First-principles data

LAK + Boltzmann transport run on Al-terminated θ-CuAl2(101) with a flat, clean surface, termination with the outermost layer 0.34 Å above the (Cu) layer beneath it, primitive surface unit cell (remark: the same calculation in r2SCAN missed its lab check on pure metals) finished: diffuse scattering fraction 1 - p (0 for specular scattering) = 0.942, surface-scattering contribution to the resistivity–thickness product per surface, thick-film limit, averaged over current directions = 14.40 μΩ cm nm, surface-scattering contribution to the resistivity–thickness product per surface, thick-film limit, current along [010] = 15.21 μΩ cm nm, surface-scattering contribution to the resistivity–thickness product per surface, thick-film limit, current along [10-1] = 13.62 μΩ cm nm, drift-momentum loss fraction 1 − p on electron scattering, as calculated before relaxation (specular = 0) = 0.971, thickness-normalised excess resistivity Δρ·d for one surface of a thick film, 100% diffuse scattering = 15.29 μΩ cm nm
LAK + Boltzmann transport run on bcc W(100) roughened by 0.25 monolayer of its own atoms on random lattice sites, mean of 2 realizations, slab cross-section 161 Å² (remark: the same calculation in r2SCAN missed its lab check; the bare face reconstructs in this cell) finished: diffuse scattering fraction 1 - p (0 for specular scattering) = 0.862, thickness-normalized surface resistivity contribution, Δρ·t per surface, thick film = 19.77 μΩ cm nm